Task: estimate the SevenNet-0 (machine-learned potential) result for Sc₆Y₂O (Fm3̄m).
Answer: formation enthalpy -0.50 eV atom⁻¹

Q: What does HSE give for Zr₂Hf₂CN₃ (P3̄m1)?
A: The formation enthalpy is -1.56 eV atom⁻¹.

Q: What does r2SCAN+D3(BJ) give for 3R-niobium disulphide?
A: The DOS near EF (about ±0.2 eV) is 0.924 states/eV per atom and the average vF is 2.184 10⁵ m/s.

Task: estimate the GGA-PBEsol result for W2Mo2Si7Ge (I4mm).
Answer: atomic volume 13.5 Å³ per atom

Task: estimate the GFN1-xTB (tight binding) result for 2H-SiC (P63mc) (+1.6% uniaxial strain along [1-100], other dimensions held).
Answer: E_strained − E_unstrained 3.507 meV atom⁻¹ and tension-positive uniaxial stress 6.148 GPa

Task: estimate the vdW-DF result for Zn₆HfMg₂ (P6/mmm).
Answer: atomic volume 17.1 Å³ per atom

Task: estimate the PBEsol+DMFT result for Sn₂AuNi (P3̄m1).
Answer: largest persistent d-electron local moment in the paramagnet 0.068 Bohr magnetons, maximum instantaneous local moment of a d shell 0.954 Bohr magnetons and quasiparticle mass renormalization 1.133

Q: What does r²SCAN give for Ag₂La₂Ba₂SeS₅ (Cm) (at the lattice parameters of Sr₂La₂Ag₂SeS₅)?
A: The lowest zone-center optical phonon frequency (negative if imaginary) is 22.26 cm^-1, the average high-frequency dielectric constant is 6.241 and the mean long-wavelength refractive index is 2.498.